Computed values

HSE06 hybrid DFT predicts that near-interfacial V_O defect with one N atom added, a-SiO2 on a-InGaZnO4, model #2 (1.3 angstroms inside the InGaZnO4 (amorphous) from interface 2) (remark: one site in one model; a metastable level; the glass itself may hold the carrier; includes a wider rearrangement of the stack; this method missed its lab check) has a Fermi level above the amorphous InGaZnO4 VBM at which charge states +2 and +1 have equal formation energy of 2.29 eV, a Fermi level above the amorphous InGaZnO4 VBM at which charge states +1 and 0 have equal formation energy of 2.28 eV and a Fermi level above the amorphous InGaZnO4 VBM at which charge states 0 and -1 have equal formation energy of 1.78 eV.
HSE06 hybrid DFT gives O vacancy with 2 added H atoms near the amorphous Al2O3/amorphous InGaZnO4 interface (1.2 angstroms inside the Al2O3 (amorphous) from interface 1) (remark: one site in one model; one charge is only metastable; the passivant doesn't stay bonded at the defect; includes a wider rearrangement of the stack; an unsure charge correction; its depth differs with its charge; this method missed its lab check) a Fermi level above the amorphous InGaZnO4 VBM at which charge states +4 and +3 have equal formation energy of 3.46 eV.
TASK gives an O vacancy with added H near the interface of amorphous HfO2 on amorphous InGaZnO4 (1.0 Å into the amorphous InGaZnO4 from interface 1) (remark: one site in one model; one charge is only metastable; the passivant doesn't stay bonded at the defect; includes a wider rearrangement of the stack; its depth differs with its charge; the same calculation in HSE06 missed its lab check) a Fermi level above the amorphous InGaZnO4 VBM at which charge states +1 and 0 have equal formation energy of 3.62 eV.